Calculated properties

An I_{Sc}⁰ center (6-fold site) in Sc7NiI12 (R-3, No. 148) (40-atom supercell) was studied in r²SCAN, where its average outward movement of the atoms coordinating the defect site equals 0.600 Å and its displacement d_max of the most displaced host atom equals 1.658 Å.
Within HSE06, a Ce_{W} center in tetragonal WO3 (P4/ncc, No. 130) (Ce doping level: 25%) (remark: doubtful: the moment doesn't fit the electron count, so bands are partly filled on this k-mesh) is found to have a calculated largest Eg near the Fermi energy of 1.240 eV, a calculated HOMO-LUMO gap of 0.000 eV, a total magnetization of the cell of 1.778 Bohr magnetons and a maximum site-projected spin moment of 0.399 Bohr magnetons. In the lab, undoped WO3 (monoclinic) shows a band gap of 2.6 eV (approximate value).
Within PBEsol, an Al_{Ga} center in SrGaSiH (P3m1, No. 156) (site fraction 1/9) is found to have a substitution energy of 0.01 eV.
Within PBEsol, a neutral Nb-on-Mg antisite in MgNbPt2 (P4/mmm) (32-atom cell) is found to have a density of electronic states g(E) within roughly 0.4 eV on either side of the Fermi level of 0.554 states/eV per atom.